Computed values

We ran DFT (PBE) on Nb_Mo (site 3 of 3) in trigonal Ta3Mo3Al2C4 (P3m1) (11.1% Nb) and found that its density of electronic states g(E) within roughly 0.4 eV on either side of the Fermi level is 0.425 states/eV per atom.
When Ta3Nb2C5 (I4/mmm) is calculated with DFT (PBEsol) (remark: doubtful), the density of electronic states g(E) within roughly 0.4 eV on either side of the Fermi level is 0.337 states/eV per atom.
We ran optB88-vdW on a neutral S-on-Sn antisite (next to 3 Se and 3 Te) in Sn2S2SeTe (P3m1) (under -0.75% of biaxial strain in the (0001) plane (on the ordered crystal's own axes), 24-atom cell) and found that its density of electronic states g(E) within roughly 0.4 eV on either side of the Fermi level is 0.235 states/eV per atom.
We ran LDA (VWN) on rhombohedral Rh3Co2Ni (R32) and found that its density of electronic states g(E) within roughly 0.4 eV on either side of the Fermi level is 1.392 states/eV per atom, its degree of spin polarisation around EF is -8.49 % and its maximum spin magnetic moment on a single atom is 1.786 μB.
When Fe_Mo (site 2 of 3) in trigonal TiMo3C2Si2 (P3m1) (16.7% Fe) is calculated with optB86b-vdW, the density of electronic states g(E) within roughly 0.4 eV on either side of the Fermi level is 0.514 states/eV per atom.
We ran r2SCAN meta-GGA on a neutral Th vacancy in ThRu2Ge2 (I4/mmm) (25-atom cell) and found that its density of electronic states g(E) within roughly 0.4 eV on either side of the Fermi level is 0.495 states/eV per atom.
We ran DFT-LDA on tetragonal B2PN (P4/mmm) and found that its density of electronic states g(E) within roughly 0.4 eV on either side of the Fermi level is 0.327 states/eV per atom and its maximum phonon frequency at Γ (simulation cell) is 684.3 cm⁻¹.
When Fe_Pd in fcc Pd (1 in 27) is calculated with optB88-vdW (remark: doubtful), the density of electronic states g(E) within roughly 0.4 eV on either side of the Fermi level is 1.669 states/eV per atom.